Simulation summary

Task: estimate the DFT-r2SCAN result for the (001) facet of CoMn$_2$ [I4/mmm].
Answer: workfunction 3.98 eV

Task: estimate the DFT-r2SCAN result for the (010) facet of AlBMo MAB phase [Cmcm].
Answer: workfunction 3.19 eV

Q: What does DFT-r2SCAN give for the (201) facet of As$_3$Sr [C2/m]?
A: The workfunction is 4.14 eV.

Task: estimate the DFT-r2SCAN result for the (023) surface of Nb4SiC2 [Cmcm].
Answer: workfunction 3.75 eV

Task: estimate the DFT-r2SCAN result for the (210) facet of NiSiV [Pnma].
Answer: workfunction 4.82 eV

Task: estimate the DFT-r2SCAN result for the (210) facet of NbTi$_2$V [Fm$\bar{3}$m].
Answer: workfunction 3.77 eV

Task: estimate the DFT-r2SCAN result for the (112) facet of B$_4$MnTa$_2$ [Immm].
Answer: workfunction 4.43 eV

Q: What does DFT-r2SCAN give for the (01$\bar{1}$2) facet of Co$_3$Hf [R$\bar{3}$m]?
A: The workfunction is 4.16 eV.

Task: estimate the DFT-r2SCAN result for the (041) facet of InMn$_2$Th$_2$ [Cmmm].
Answer: workfunction 3.45 eV

Task: estimate the DFT-r2SCAN result for the (112) facet of CoGaNi$_6$ [P4/mmm].
Answer: workfunction 4.54 eV

Q: What does DFT-r2SCAN give for the (100) surface of Li2Mn2GaTe5 [P21]?
A: The workfunction is 5.31 eV.

Task: estimate the DFT-r2SCAN result for the (10$\bar{1}$2) facet of AlAu$_4$Sc$_2$Zn [P$\bar{3}$m1].
Answer: workfunction 3.99 eV